Relaxed structures from a DFT study of H2O adsorbed on Rh(111) precovered with 1.9 (MeCp) per nm²

They can include metastable forms and reference structures, such as a clean host or a free molecule. Learned potentials proposed many of the starting structures, and made any amorphous part.

A slab (C18H23ORh100), relaxed in rev-vdW-DF2 with the first 50 atoms held:
142
Lattice="13.4753 0 0 -6.7377 11.67 0 0 0 25" pbc="T T F"
Rh 0 1.556 6
Rh 2.695 1.556 6
Rh 5.39 1.556 6
Rh 8.085 1.556 6
Rh 10.78 1.556 6
Rh -1.347 3.89 6
Rh 1.348 3.89 6
Rh 4.043 3.89 6
Rh 6.738 3.89 6
Rh 9.433 3.89 6
Rh -2.695 6.224 6
Rh 0 6.224 6
Rh 2.695 6.224 6
Rh 5.39 6.224 6
Rh 8.085 6.224 6
Rh -4.043 8.558 6
Rh -1.347 8.558 6
Rh 1.348 8.558 6
Rh 4.043 8.558 6
Rh 6.738 8.558 6
Rh -5.39 10.892 6
Rh -2.695 10.892 6
Rh 0 10.892 6
Rh 2.695 10.892 6
Rh 5.39 10.892 6
Rh 1.348 0.778 8.2
Rh 4.043 0.778 8.2
Rh 6.738 0.778 8.2
Rh 9.433 0.778 8.2
Rh 12.128 0.778 8.2
Rh 0 3.112 8.2
Rh 2.695 3.112 8.2
Rh 5.39 3.112 8.2
Rh 8.085 3.112 8.2
Rh 10.78 3.112 8.2
Rh -1.347 5.446 8.2
Rh 1.348 5.446 8.2
Rh 4.043 5.446 8.2
Rh 6.738 5.446 8.2
Rh 9.433 5.446 8.2
Rh -2.695 7.78 8.2
Rh 0 7.78 8.2
Rh 2.695 7.78 8.2
Rh 5.39 7.78 8.2
Rh 8.085 7.78 8.2
Rh -4.043 10.114 8.2
Rh -1.347 10.114 8.2
Rh 1.348 10.114 8.2
Rh 4.043 10.114 8.2
Rh 6.738 10.114 8.2
Rh -2.693 9.324 10.35
Rh 5.391 0.002 10.366
Rh 8.092 0.005 10.354
Rh 13.473 0.001 10.373
Rh -1.335 2.33 10.372
Rh 1.331 2.337 10.381
Rh 4.041 2.333 10.363
Rh 6.737 2.344 10.374
Rh 9.443 2.346 10.381
Rh -0.003 4.68 10.374
Rh 2.695 4.685 10.379
Rh 5.398 4.67 10.357
Rh 8.088 4.668 10.37
Rh 10.77 4.66 10.375
Rh -1.341 6.985 10.383
Rh 1.349 6.998 10.372
Rh 4.04 6.992 10.383
Rh 6.751 7.006 10.377
Rh 9.417 6.992 10.381
Rh 0.009 9.325 10.355
Rh 2.693 9.328 10.359
Rh 5.381 9.343 10.383
Rh 8.08 9.341 10.36
Rh -4.052 11.666 10.362
Rh 4.061 11.659 10.377
Rh 8.091 1.518 12.507
Rh 2.715 1.572 12.505
Rh 10.767 1.565 12.505
Rh -1.349 3.891 12.514
Rh 1.342 3.876 12.507
Rh 4.047 3.888 12.507
Rh -2.681 6.232 12.507
Rh 5.378 6.23 12.511
Rh 6.74 8.546 12.512
Rh -4.038 8.577 12.514
Rh -1.373 8.579 12.507
Rh 4.051 8.567 12.515
Rh -2.695 10.881 12.518
Rh 0.004 10.891 12.518
Rh 2.682 10.887 12.515
Rh 5.385 1.555 12.562
Rh 6.73 3.884 12.578
Rh 1.337 8.579 12.591
Rh -5.371 10.893 12.59
Rh -0.001 1.564 12.718
Rh 9.438 3.887 12.71
Rh -0.008 6.221 12.716
Rh 2.711 6.223 12.724
Rh 8.084 6.245 12.73
Rh 5.376 10.876 12.73
C 7.174 4.112 14.626
C 1.322 8.052 14.631
C -5.815 11.176 14.631
C 0.685 0.966 14.701
C 12.744 1.206 14.748
C 8.551 3.574 14.694
C 9.478 4.671 14.746
C 7.312 5.577 14.703
C 0.663 5.774 14.747
C 0.17 7.124 14.701
C 2.526 7.202 14.702
C 6.326 10.55 14.703
C 2.149 5.814 14.786
C 8.705 5.941 14.788
C 5.306 11.565 14.789
H 6.05 0.58 14.873
H 4.523 0.791 14.881
O 5.369 1.282 14.984
H 1.437 1.659 15.085
H 8.763 2.571 15.069
H 6.358 3.595 15.141
H 6.507 6.22 15.068
H -0.803 7.439 15.081
H 3.485 7.58 15.069
H 6.181 9.53 15.07
H 9.975 0.414 15.184
H -1.19 2.105 15.166
H 2.718 3.757 15.175
H 10.484 4.609 15.169
H 0.109 4.931 15.166
H -3.268 7.453 15.193
H 1.288 9.006 15.169
H -4.973 10.73 15.174
H 4.022 4.939 15.416
H 8.532 7.994 15.436
H 3.629 10.368 15.434
C 2.94 4.775 15.533
C 9.212 7.137 15.547
C 4.016 11.392 15.543
H 2.697 4.822 16.611
H 9.291 6.892 16.623
H 4.182 11.588 16.619

A slab (C18H23ORh100), relaxed in rev-vdW-DF2 with the first 50 atoms held:
142
Lattice="13.4753 0 0 -6.7377 11.67 0 0 0 25" pbc="T T F"
Rh 0 1.556 6
Rh 2.695 1.556 6
Rh 5.39 1.556 6
Rh 8.085 1.556 6
Rh 10.78 1.556 6
Rh -1.347 3.89 6
Rh 1.348 3.89 6
Rh 4.043 3.89 6
Rh 6.738 3.89 6
Rh 9.433 3.89 6
Rh -2.695 6.224 6
Rh 0 6.224 6
Rh 2.695 6.224 6
Rh 5.39 6.224 6
Rh 8.085 6.224 6
Rh -4.043 8.558 6
Rh -1.347 8.558 6
Rh 1.348 8.558 6
Rh 4.043 8.558 6
Rh 6.738 8.558 6
Rh -5.39 10.892 6
Rh -2.695 10.892 6
Rh 0 10.892 6
Rh 2.695 10.892 6
Rh 5.39 10.892 6
Rh 1.348 0.778 8.2
Rh 4.043 0.778 8.2
Rh 6.738 0.778 8.2
Rh 9.433 0.778 8.2
Rh 12.128 0.778 8.2
Rh 0 3.112 8.2
Rh 2.695 3.112 8.2
Rh 5.39 3.112 8.2
Rh 8.085 3.112 8.2
Rh 10.78 3.112 8.2
Rh -1.347 5.446 8.2
Rh 1.348 5.446 8.2
Rh 4.043 5.446 8.2
Rh 6.738 5.446 8.2
Rh 9.433 5.446 8.2
Rh -2.695 7.78 8.2
Rh 0 7.78 8.2
Rh 2.695 7.78 8.2
Rh 5.39 7.78 8.2
Rh 8.085 7.78 8.2
Rh -4.043 10.114 8.2
Rh -1.347 10.114 8.2
Rh 1.348 10.114 8.2
Rh 4.043 10.114 8.2
Rh 6.738 10.114 8.2
Rh 8.078 0.003 10.38
Rh -1.339 2.324 10.364
Rh 1.332 2.325 10.369
Rh 4.039 2.326 10.355
Rh 6.742 2.347 10.363
Rh 9.438 2.338 10.38
Rh -0.004 4.673 10.35
Rh 2.695 4.669 10.352
Rh 5.405 4.66 10.368
Rh 8.089 4.666 10.376
Rh 10.766 4.656 10.382
Rh -1.352 7.01 10.367
Rh 1.348 7.025 10.376
Rh 4.051 7.004 10.354
Rh 6.747 7.003 10.364
Rh 9.428 6.998 10.367
Rh -5.39 9.343 10.368
Rh -2.69 9.332 10.366
Rh 0 9.338 10.376
Rh 2.683 9.334 10.367
Rh 5.387 9.354 10.383
Rh -4.044 11.661 10.371
Rh -1.334 11.666 10.372
Rh 4.046 11.66 10.378
Rh 6.735 11.669 10.377
Rh 8.084 1.55 12.505
Rh 2.713 1.579 12.51
Rh 5.375 1.566 12.51
Rh 10.773 1.564 12.504
Rh -1.331 3.896 12.51
Rh 1.352 3.906 12.521
Rh 4.026 3.89 12.52
Rh -2.678 6.239 12.509
Rh 0.003 6.195 12.505
Rh 2.704 6.216 12.519
Rh 5.362 6.231 12.506
Rh 4.033 8.537 12.515
Rh 6.737 8.531 12.507
Rh -4.041 8.561 12.523
Rh -2.713 10.903 12.513
Rh 2.709 10.89 12.506
Rh 8.092 6.238 12.62
Rh -1.358 8.547 12.618
Rh -5.38 10.881 12.61
Rh 0.012 1.574 12.687
Rh 6.715 3.891 12.685
Rh 9.451 3.896 12.731
Rh 1.347 8.54 12.731
Rh -0.009 10.914 12.688
Rh 5.386 10.872 12.735
C 8.083 5.624 14.647
C -0.844 8.867 14.649
C -5.892 11.186 14.644
C 12.013 0.049 14.745
C 0.697 0.986 14.688
C -0.702 1.314 14.722
H 4.107 1.595 14.731
C 7.289 3.384 14.721
C 8.765 3.356 14.741
C 6.881 4.764 14.687
C 1.461 9.407 14.742
C -0.702 10.338 14.691
C 0.696 10.671 14.719
C 9.254 4.711 14.756
C 0.531 8.307 14.759
C 6.211 10.622 14.755
H 5.916 5.128 15.046
H 6.606 8.51 15.039
H 1.494 1.632 15.059
H -1.107 2.246 15.121
H 6.675 2.571 15.113
H -2.598 6.112 15.062
H 0.167 6.185 15.051
H -1.489 10.994 15.068
H 1.099 11.604 15.119
H 9.323 2.511 15.153
H 8.097 6.56 15.22
H -1.655 8.394 15.217
H 2.469 9.345 15.156
H -5.076 10.715 15.205
H 4.267 11.655 15.162
H -2.165 4.415 15.381
H 1.836 6.7 15.398
H 4.927 8.989 15.382
C -2.974 5.154 15.467
C 0.782 7.005 15.467
C 5.974 9.315 15.458
O 4.187 1.641 15.717
H 4.037 2.585 15.902
H 10.278 5.311 16.54
H 0.512 7.112 16.535
H 6.238 9.42 16.528

A slab (C18H23ORh100), relaxed in rev-vdW-DF2 with the first 50 atoms held:
142
Lattice="13.4753 0 0 -6.7377 11.67 0 0 0 25" pbc="T T F"
Rh 0 1.556 6
Rh 2.695 1.556 6
Rh 5.39 1.556 6
Rh 8.085 1.556 6
Rh 10.78 1.556 6
Rh -1.347 3.89 6
Rh 1.348 3.89 6
Rh 4.043 3.89 6
Rh 6.738 3.89 6
Rh 9.433 3.89 6
Rh -2.695 6.224 6
Rh 0 6.224 6
Rh 2.695 6.224 6
Rh 5.39 6.224 6
Rh 8.085 6.224 6
Rh -4.043 8.558 6
Rh -1.347 8.558 6
Rh 1.348 8.558 6
Rh 4.043 8.558 6
Rh 6.738 8.558 6
Rh -5.39 10.892 6
Rh -2.695 10.892 6
Rh 0 10.892 6
Rh 2.695 10.892 6
Rh 5.39 10.892 6
Rh 1.348 0.778 8.2
Rh 4.043 0.778 8.2
Rh 6.738 0.778 8.2
Rh 9.433 0.778 8.2
Rh 12.128 0.778 8.2
Rh 0 3.112 8.2
Rh 2.695 3.112 8.2
Rh 5.39 3.112 8.2
Rh 8.085 3.112 8.2
Rh 10.78 3.112 8.2
Rh -1.347 5.446 8.2
Rh 1.348 5.446 8.2
Rh 4.043 5.446 8.2
Rh 6.738 5.446 8.2
Rh 9.433 5.446 8.2
Rh -2.695 7.78 8.2
Rh 0 7.78 8.2
Rh 2.695 7.78 8.2
Rh 5.39 7.78 8.2
Rh 8.085 7.78 8.2
Rh -4.043 10.114 8.2
Rh -1.347 10.114 8.2
Rh 1.348 10.114 8.2
Rh 4.043 10.114 8.2
Rh 6.738 10.114 8.2
Rh 0.001 0.002 10.356
Rh 5.393 0 10.376
Rh 10.777 0.003 10.352
Rh 1.355 2.338 10.354
Rh 4.064 2.336 10.385
Rh 6.728 2.33 10.374
Rh 9.425 2.339 10.372
Rh -1.349 2.356 10.377
Rh -2.694 4.669 10.376
Rh -0.012 4.666 10.367
Rh 2.694 4.68 10.378
Rh 5.391 4.679 10.372
Rh 8.09 4.663 10.363
Rh -4.028 6.996 10.37
Rh -1.356 7.004 10.377
Rh 1.356 6.985 10.383
Rh 4.044 6.999 10.377
Rh 6.735 6.989 10.379
Rh -2.689 9.344 10.356
Rh 0.004 9.341 10.375
Rh 2.7 9.326 10.359
Rh 5.384 9.327 10.363
Rh 8.083 9.329 10.356
Rh -4.029 11.669 10.361
Rh 1.335 11.663 10.378
Rh 0.01 1.548 12.52
Rh 10.779 1.521 12.506
Rh 2.665 1.566 12.507
Rh 8.1 1.567 12.512
Rh 1.338 3.878 12.517
Rh 4.038 3.88 12.508
Rh 6.745 3.892 12.514
Rh 0.014 6.222 12.506
Rh 8.08 6.234 12.508
Rh -1.354 8.549 12.506
Rh -4.04 8.573 12.514
Rh 1.341 8.568 12.501
Rh 6.764 8.581 12.511
Rh -5.398 10.895 12.522
Rh 2.714 10.887 12.515
Rh 5.396 10.899 12.525
Rh 9.423 3.874 12.613
Rh 4.047 8.578 12.611
Rh -2.718 10.893 12.61
Rh 5.376 1.568 12.741
Rh -1.347 3.869 12.734
Rh -2.701 6.243 12.693
Rh 2.686 6.23 12.746
Rh 5.413 6.227 12.685
Rh 0.009 10.881 12.685
C 9.927 4.18 14.646
C 4.088 7.991 14.645
C -2.211 11.172 14.648
C -1.245 4.726 14.749
C 4.854 5.749 14.724
C 10.065 5.651 14.689
C -2.012 5.988 14.726
C 5.282 7.121 14.688
C -0.871 10.553 14.681
C 0.128 11.588 14.722
C 4.742 0.968 14.764
C 6.161 1.216 14.751
C 11.303 3.624 14.76
C 3.376 5.734 14.754
C 2.908 7.096 14.765
H -5.223 9.159 14.762
H -0.716 9.534 15.039
H 10.927 1.506 15.058
H 2.726 1.724 15.056
H 5.456 4.927 15.117
H 9.271 6.306 15.053
H -1.618 6.921 15.132
H 6.246 7.481 15.055
H 1.31 8.52 15.065
H 1.137 11.464 15.121
H 6.621 2.114 15.17
H 9.117 3.699 15.209
H -0.237 4.66 15.164
H 2.809 4.901 15.176
H 4.093 8.938 15.2
H -3.037 10.707 15.2
H -0.871 2.009 15.388
H 4.02 2.894 15.435
H 0.856 6.827 15.408
C 3.743 1.832 15.48
C 11.553 2.322 15.466
C 1.671 7.56 15.478
O 8.018 9.279 15.714
H 7.418 10.046 15.68
H 3.691 1.526 16.542
H 11.295 2.432 16.537
H 1.904 7.727 16.547

A slab (C18H21Rh100), relaxed in rev-vdW-DF2 with the first 50 atoms held:
139
Lattice="13.4753 0 0 -6.7377 11.67 0 0 0 25" pbc="T T F"
Rh 0 1.556 6
Rh 2.695 1.556 6
Rh 5.39 1.556 6
Rh 8.085 1.556 6
Rh 10.78 1.556 6
Rh -1.347 3.89 6
Rh 1.348 3.89 6
Rh 4.043 3.89 6
Rh 6.738 3.89 6
Rh 9.433 3.89 6
Rh -2.695 6.224 6
Rh 0 6.224 6
Rh 2.695 6.224 6
Rh 5.39 6.224 6
Rh 8.085 6.224 6
Rh -4.043 8.558 6
Rh -1.347 8.558 6
Rh 1.348 8.558 6
Rh 4.043 8.558 6
Rh 6.738 8.558 6
Rh -5.39 10.892 6
Rh -2.695 10.892 6
Rh 0 10.892 6
Rh 2.695 10.892 6
Rh 5.39 10.892 6
Rh 1.348 0.778 8.2
Rh 4.043 0.778 8.2
Rh 6.738 0.778 8.2
Rh 9.433 0.778 8.2
Rh 12.128 0.778 8.2
Rh 0 3.112 8.2
Rh 2.695 3.112 8.2
Rh 5.39 3.112 8.2
Rh 8.085 3.112 8.2
Rh 10.78 3.112 8.2
Rh -1.347 5.446 8.2
Rh 1.348 5.446 8.2
Rh 4.043 5.446 8.2
Rh 6.738 5.446 8.2
Rh 9.433 5.446 8.2
Rh -2.695 7.78 8.2
Rh 0 7.78 8.2
Rh 2.695 7.78 8.2
Rh 5.39 7.78 8.2
Rh 8.085 7.78 8.2
Rh -4.043 10.114 8.2
Rh -1.347 10.114 8.2
Rh 1.348 10.114 8.2
Rh 4.043 10.114 8.2
Rh 6.738 10.114 8.2
Rh -0.005 4.673 10.35
Rh 8.078 0.003 10.38
Rh -1.339 2.324 10.364
Rh 1.334 2.324 10.371
Rh 4.039 2.327 10.353
Rh 6.741 2.346 10.367
Rh 9.438 2.339 10.38
Rh 2.695 4.669 10.352
Rh 5.405 4.66 10.368
Rh 8.089 4.666 10.376
Rh 10.765 4.656 10.382
Rh -1.352 7.01 10.367
Rh 1.348 7.025 10.375
Rh 4.052 7.004 10.354
Rh 6.747 7.003 10.364
Rh 9.428 6.998 10.367
Rh -5.39 9.343 10.368
Rh -2.69 9.332 10.365
Rh 0.001 9.338 10.376
Rh 2.683 9.334 10.367
Rh 5.387 9.355 10.383
Rh -4.044 11.661 10.371
Rh -1.333 11.666 10.373
Rh 4.046 11.66 10.378
Rh 6.735 11.669 10.377
Rh 8.085 1.55 12.505
Rh 2.717 1.579 12.51
Rh 5.371 1.566 12.514
Rh 10.773 1.565 12.504
Rh -1.331 3.897 12.51
Rh 1.352 3.907 12.52
Rh 4.026 3.888 12.52
Rh -2.678 6.239 12.509
Rh 0.003 6.195 12.504
Rh 2.705 6.216 12.519
Rh 5.362 6.232 12.505
Rh 4.034 8.537 12.515
Rh 6.737 8.532 12.507
Rh -4.04 8.561 12.523
Rh -2.714 10.904 12.512
Rh 2.71 10.891 12.506
Rh 8.092 6.24 12.619
Rh -1.358 8.546 12.617
Rh -5.38 10.88 12.609
Rh 0.013 1.576 12.687
Rh 6.715 3.891 12.686
Rh 9.45 3.897 12.734
Rh 1.349 8.538 12.732
Rh -0.007 10.913 12.687
Rh 5.386 10.873 12.738
C 8.08 5.631 14.647
C -0.841 8.864 14.646
C -5.892 11.188 14.641
C 12.016 0.061 14.746
C 0.703 0.99 14.681
C -0.695 1.324 14.722
C 7.282 3.395 14.717
C 8.759 3.362 14.742
C 6.875 4.774 14.686
C 1.465 9.401 14.742
C -0.696 10.335 14.682
C 0.704 10.666 14.716
C 9.249 4.717 14.757
C 0.533 8.302 14.759
C 6.208 10.63 14.755
H 1.501 1.645 15.039
H 5.909 5.136 15.043
H 6.599 8.518 15.047
H -1.49 10.992 15.042
H -1.095 2.257 15.12
H 6.67 2.58 15.109
H -2.599 6.113 15.064
H 0.165 6.181 15.05
H 1.111 11.598 15.113
H 11.007 0.002 15.163
H 9.314 2.517 15.157
H 8.094 6.568 15.219
H -1.654 8.394 15.216
H 2.473 9.336 15.158
H -5.079 10.71 15.203
H -2.172 4.416 15.387
H 1.834 6.692 15.398
H 4.921 9.001 15.385
C 10.496 5.158 15.47
C 0.781 7 15.467
C 5.968 9.326 15.462
H 10.271 5.317 16.543
H 0.511 7.106 16.535
H 6.228 9.435 16.533
